First-principles data

Compound & Case & Functional & Mean length of its Cl-Mo bonds to the surface before the kick [angstrom] & Bader partial charge on the recoil chlorine atom before it is kicked [e] & avg. Bader charge (bonded Mo neighbors, pre-kick) [e] \\
\hline
Cl-modified Mo(100) (2.5 Cl nm⁻² added to the bare surface) & recoil ejection of Cl from the surface, kick along the outward normal to the Cl atom, which has 2 Cl-Mo bonds to the surface and is outermost, 0.79 nm² cell at 0 K & r²SCAN & 2.50 & -0.61 & 0.22 \\